Computed values

Calculations on the reaction C2H5O* + H2 → EtOH + H* at a full inhibitor layer of ethanol (bound by EtOH + OH* → C2H5O* + H2O; 5.4 per nm²) on a-Al2O3 with a surface OH coverage of 7.2 per nm² (in-plane cell area 1.11 nm², pressure of the gas 10 Pa) with transition-state theory on ωB97M-V//r2SCAN+rVV10 (remark: r2SCAN+rVV10 missed its lab check on layers' densities and losses; one patch of a glass that a learned potential made; the reference surface relaxed to a lower form; the slab has a lower form) yield an Arrhenius parameter Ea for the rate constant from the adsorbed state at 250 °C of 1.66 eV, a base-10 logarithm of the unimolecular rate constant from the adsorbed state in s⁻¹ at 250 °C of -4.6, a lg(k_rev/s⁻¹), T = 250 °C of 12.2, an EA (Arrhenius) for volatile product desorption at 250 °C of 0.61 eV, a log10 of the desorption rate constant of the gaseous product in s⁻¹ at 250 °C of 12.3 and a log10 of the reaction probability at 250 °C of -18.7. With transition-state theory on optB88-vdW//r2SCAN+rVV10, we obtain for the reaction HfCp(NMe2)3 → C11H22HfN3* + H* (by C-H scission; HfCp(NMe2)3 = (cyclopentadienyl)tris(dimethylamido)hafnium) at a full inhibitor layer of (dimethylamino)trimethylsilane (bound by SiMe3(NMe2) → SiC5H14N* + ½ H2; 1.9 per nm²), less one molecule per cell, on bare Ru(0001) slab (in-plane cell area 1.57 nm², pressure of the gas 10 Pa) (remark: not checked against measurements; with estimated vibrations) an Arrhenius parameter Ea for the rate constant from the adsorbed state at 250 °C of 0.50 eV, a base-10 logarithm of the unimolecular rate constant from the adsorbed state in s⁻¹ at 250 °C of 8.3, a lg(k_rev/s⁻¹), T = 250 °C of 5.2 and a log10 of the reaction probability at 250 °C of 0.0. With transition-state theory on optB88-vdW//r2SCAN+rVV10, we obtain for the reaction Ru(chd)(CO)3 → Ru(chd)(CO)2* + CO* (Ru(chd)(CO)3 = tricarbonyl(1,3-cyclohexadiene)ruthenium) on bare Cu(111) slab (in-plane cell area 0.88 nm², pressure of the gas 10 Pa) (remark: r2SCAN+rVV10 missed its lab check on sticking probabilities; a lower, reacted state exists; with estimated vibrations) an Arrhenius parameter Ea for the rate constant from the adsorbed state at 250 °C of 0.18 eV, a base-10 logarithm of the unimolecular rate constant from the adsorbed state in s⁻¹ at 250 °C of 11.2, a lg(k_rev/s⁻¹), T = 250 °C of 3.8 and a log10(r_fwd / s⁻¹) per site at 250 °C, reverse reaction neglected of 2.8. With transition-state theory on rev-vdW-DF2//r2SCAN+rVV10, we obtain for the reaction NH2* + MeSO3H → O3SMe* + NH3 (MeSO3H = methanesulfonic acid) on amorphous Si3N4 with 4.3 NH2 and 4.3 NH per nm² (1.16 nm² cell, gas at 10 Pa) (remark: this method missed its lab check on sticking probabilities; its edge-sharing tetrahedra may be unusually reactive; one patch of a glass that a learned potential made; the slab has a lower form) an Arrhenius parameter Ea for the rate constant from the adsorbed state at 250 °C of 0.56 eV, a base-10 logarithm of the unimolecular rate constant from the adsorbed state in s⁻¹ at 250 °C of 6.8, a lg(k_rev/s⁻¹), T = 250 °C of 3.1 and a log10 of the reaction probability at 250 °C of -1.5. With transition-state theory on optB88-vdW//r2SCAN+rVV10, we obtain for the reaction O-H* + RuO4 → O-RuO3(OH)* on hydroxylated monoclinic ZrO2(-111), with 4.5 bridging OH per nm² (1.33 nm² cell, gas at 10 Pa) (remark: r2SCAN+rVV10 missed its lab check on sticking probabilities; includes a rearrangement of the surface) an Arrhenius parameter Ea for the rate constant from the adsorbed state at 250 °C of 0.89 eV, a base-10 logarithm of the unimolecular rate constant from the adsorbed state in s⁻¹ at 250 °C of 4.7 and a log10(r_fwd / s⁻¹) per site at 250 °C, reverse reaction neglected of 2.5. With transition-state theory on optB88-vdW//r2SCAN+rVV10, we obtain for the reaction O-H* + RuCpEt(CO)2 → O-RuEt(CO)2* + CpH (RuCpEt(CO)2 = dicarbonyl(cyclopentadienyl)(ethyl)ruthenium) at a full inhibitor layer of acetic acid (bound by AcOH + OH* → C2H3O2* + H2O; 0.7 per nm²) on methyl-terminated amorphous SiO2 with residual OH (2.8 Si-CH3 and 1.4 OH per nm²), a model of SiOCH (in-plane cell area 1.45 nm², pressure of the gas 10 Pa) (remark: not checked against measurements; one patch of a glass that a learned potential made; the slab may have a lower form; with estimated vibrations) an Arrhenius parameter Ea for the rate constant from the adsorbed state at 250 °C of 1.50 eV, a base-10 logarithm of the unimolecular rate constant from the adsorbed state in s⁻¹ at 250 °C of -2.1, a lg(k_rev/s⁻¹), T = 250 °C of 10.6, an EA (Arrhenius) for volatile product desorption at 250 °C of 0.98 eV, a log10 of the desorption rate constant of the gaseous product in s⁻¹ at 250 °C of 8.0 and a log10 of the reaction probability at 250 °C of -16.5. With transition-state theory on r2SCAN+rVV10, we obtain for the reaction Hf(OtBu)4 → C16H35HfO4* + H* (by C-H scission; Hf(OtBu)4 = tetrakis(tert-butoxo)hafnium) at a full inhibitor layer of trimethoxy(propyl)silane (bound by Si(nPr)(OMe)3 → SiC5H13O2* + CH2O* + ½ H2; 2.0 per nm²), less one molecule per cell, on bare W(110) slab (in-plane cell area 1.48 nm², pressure of the gas 10 Pa) (remark: not checked against measurements; the reference layer relaxed to a lower form; with estimated vibrations) an Arrhenius parameter Ea for the rate constant from the adsorbed state at 250 °C of 0.45 eV, a log10 of the prefactor of the reaction from the adsorbed state in s⁻¹ at 250 °C of 9.7, a base-10 logarithm of the unimolecular rate constant from the adsorbed state in s⁻¹ at 250 °C of 5.4, a lg(k_rev/s⁻¹), T = 250 °C of 0.3 and a log10 of the reaction probability at 250 °C of -4.1. Calculations on the reaction [C6H13S]* + Hf(NMe2)4 → NMe2* + [C6H13S]Hf(NMe2)3 (Hf(NMe2)4 = tetrakis(dimethylamido)hafnium) at a full inhibitor layer of hexanethiol (bound by HexSH + OH* → C6H13S* + H2O; 4.2 per nm²), less one molecule per cell, on a-HfO2 with a surface OH coverage of 6.7 per nm² (in-plane cell area 1.19 nm², pressure of the gas 10 Pa) with transition-state theory on HSE06-D3(BJ)//r2SCAN+rVV10 (remark: not checked against measurements; from a constrained structure, not a true saddle; one patch of a glass that a learned potential made; the constraint may raise the top; with estimated vibrations) yield an Arrhenius parameter Ea for the rate constant from the adsorbed state at 250 °C of 1.12 eV, a base-10 logarithm of the unimolecular rate constant from the adsorbed state in s⁻¹ at 250 °C of -1.2 and a log10 of the reaction probability at 250 °C of -13.6. Calculations on the reaction MoOCl4 → MoOCl3* + Cl* at a full inhibitor layer of trimethoxy(propyl)silane (bound by Si(nPr)(OMe)3 → SiC5H13O2* + CH2O* + ½ H2; 2.0 per nm²) on bare Mo(110) (1.54 nm² cell, gas at 10 Pa) with transition-state theory on rev-vdW-DF2//r2SCAN+rVV10 (remark: not checked against measurements; an unconfirmed saddle; the inhibitors move aside, over an unknown barrier; with estimated vibrations) yield an Arrhenius parameter Ea for the rate constant from the adsorbed state at 400 °C of 0.20 eV, a base-10 logarithm of the unimolecular rate constant from the adsorbed state in s⁻¹ at 400 °C of 11.7, a lg(k_rev/s⁻¹), T = 400 °C of 12.1 and a log10(r_fwd / s⁻¹) per site at 400 °C, reverse reaction neglected of 4.1. With transition-state theory on optB88-vdW//r2SCAN+rVV10, we obtain for the reaction O-H* + Hf(NMe2)4 → O-Hf(NMe2)3* + HNMe2 (Hf(NMe2)4 = tetrakis(dimethylamido)hafnium) at a full inhibitor layer of (dimethylamino)trimethylsilane (bound by SiMe3(NMe2) + H* → SiC3H9* + C2H7N; 3.4 per nm²) on a-InGaZnO4 with a surface OH coverage of 6.9 per nm² (in-plane cell area 1.16 nm², pressure of the gas 10 Pa) (remark: not checked against measurements; a surface atom is drawn up, over an unknown barrier; an unconfirmed saddle; one patch of a glass that a learned potential made; the slab has a lower form; with estimated vibrations) an Arrhenius parameter Ea for the rate constant from the adsorbed state at 250 °C of 2.55 eV, a base-10 logarithm of the unimolecular rate constant from the adsorbed state in s⁻¹ at 250 °C of -15.0, a lg(k_rev/s⁻¹), T = 250 °C of 4.0 and a log10 of the reaction probability at 250 °C of -26.9. With transition-state theory on r2SCAN+rVV10, we obtain for the reaction O-H* + Hf(NMe2)4 → O-Hf(NMe2)3* + HNMe2 (Hf(NMe2)4 = tetrakis(dimethylamido)hafnium) at a full inhibitor layer of (dimethylamino)trimethylsilane (bound by SiMe3(NMe2) + H* → SiC3H9* + C2H7N; 2.7 per nm²), less one molecule per cell, on amorphous MoO3 with 4.1 × 10¹⁴ OH/cm² (model of Mo native oxide) (in-plane cell area 1.46 nm², pressure of the gas 10 Pa) (remark: not checked against measurements; from a constrained structure, not a true saddle; one patch of a glass that a learned potential made; the true top may be higher; with estimated vibrations) an Arrhenius parameter Ea for the rate constant from the adsorbed state at 250 °C of 0.65 eV, a log10 of the prefactor of the reaction from the adsorbed state in s⁻¹ at 250 °C of 12.6, a base-10 logarithm of the unimolecular rate constant from the adsorbed state in s⁻¹ at 250 °C of 6.4, a lg(k_rev/s⁻¹), T = 250 °C of 5.0 and a log10 of the reaction probability at 250 °C of -0.2. Calculations on the reaction [C4H9O3P]H* + Hf(NMe2)4 → [C4H9O3P]Hf(NMe2)3* + HNMe2 (Hf(NMe2)4 = tetrakis(dimethylamido)hafnium) at a full inhibitor layer of butylphosphonic acid (bound by BuPO3H2 → PC4H10O3* + H*; 3.8 per nm²), less one molecule per cell, on bare C54-TiSi2(001) slab (in-plane cell area 1.57 nm², pressure of the gas 10 Pa) with transition-state theory on r2SCAN+rVV10 (remark: not checked against measurements; from a constrained structure, not a true saddle; the slab has a lower form; the true top may be higher; with estimated vibrations) yield an Arrhenius parameter Ea for the rate constant from the adsorbed state at 250 °C of 0.20 eV, a log10 of the prefactor of the reaction from the adsorbed state in s⁻¹ at 250 °C of 8.1, a base-10 logarithm of the unimolecular rate constant from the adsorbed state in s⁻¹ at 250 °C of 6.2 and a log10 of the reaction probability at 250 °C of -6.3. With transition-state theory on rev-vdW-DF2//r2SCAN+rVV10, we obtain for the reaction O-H* + Hf(NMe2)4 → O-Hf(NMe2)3* + HNMe2 (Hf(NMe2)4 = tetrakis(dimethylamido)hafnium) at a full inhibitor layer of (dimethylamino)trimethylsilane (bound by SiMe3(NMe2) + H* → SiC3H9* + C2H7N; 2.5 per nm²) on disordered RuO2 layer on Ru(0001), with 3.8 OH per nm² (a model of ruthenium's native oxide) (1.57 nm² cell, gas at 10 Pa) (remark: not checked against measurements; a surface atom is drawn up, over an unknown barrier; from a constrained structure, not a true saddle; its electronic state is in doubt; one patch of a glass that a learned potential made; the top may be a constrained point on the way into the layer; with estimated vibrations) an Arrhenius parameter Ea for the rate constant from the adsorbed state at 250 °C of 1.26 eV, a base-10 logarithm of the unimolecular rate constant from the adsorbed state in s⁻¹ at 250 °C of -2.2, a lg(k_rev/s⁻¹), T = 250 °C of 1.0 and a log10 of the reaction probability at 250 °C of -16.5. With transition-state theory on r2SCAN+rVV10, we obtain for the reaction hexyne → C6H9* + H* (by C-H scission, on the surface's metal atoms; hexyne = 3-hexyne) on bare TiN(100) surface (in-plane cell area 1.16 nm², pressure of the gas 10 Pa) (remark: this method missed its lab check on sticking probabilities) an Arrhenius parameter Ea for the rate constant from the adsorbed state at 250 °C of 1.20 eV, a log10 of the prefactor of the reaction from the adsorbed state in s⁻¹ at 250 °C of 13.6, a base-10 logarithm of the unimolecular rate constant from the adsorbed state in s⁻¹ at 250 °C of 2.0, a lg(k_rev/s⁻¹), T = 250 °C of 3.4 and a log10 of the reaction probability at 250 °C of -5.4. With transition-state theory on rev-vdW-DF2//r2SCAN+rVV10, we obtain for the reaction Cl* + Ge2H6 → H* + GeH2(GeH3)Cl on chlorine-passivated Si0.5Ge0.5(100)-(2×1) surface with a single Cl on every dimer atom (in-plane cell area 1.22 nm², pressure of the gas 10 Pa) (remark: this method missed its lab check on sticking probabilities; a lower path may exist; a lower, reacted state exists; one random arrangement of the alloy) an Arrhenius parameter Ea for the rate constant from the adsorbed state at 250 °C of 1.24 eV, a base-10 logarithm of the unimolecular rate constant from the adsorbed state in s⁻¹ at 250 °C of -0.4, a lg(k_rev/s⁻¹), T = 250 °C of 3.9 and a log10 of the reaction probability at 250 °C of -14.6. With transition-state theory on optB88-vdW//r2SCAN+rVV10, we obtain for the reaction [C2H3O2]* + MoCl5 → Cl* + [C2H3O2]MoCl4* at a full inhibitor layer of acetic acid (bound by AcOH + OH* → C2H3O2* + H2O; 3.9 per nm²) on amorphous Ta2O5 with 4.7 OH per nm² (1.27 nm² cell, gas at 10 Pa) (remark: not checked against measurements; from a constrained structure, not a true saddle; one patch of a glass that a learned potential made; the slab has a lower form; with estimated vibrations) an Arrhenius parameter Ea for the rate constant from the adsorbed state at 400 °C of 0.57 eV, a base-10 logarithm of the unimolecular rate constant from the adsorbed state in s⁻¹ at 400 °C of 9.0 and a log10(r_fwd / s⁻¹) per site at 400 °C, reverse reaction neglected of 4.1.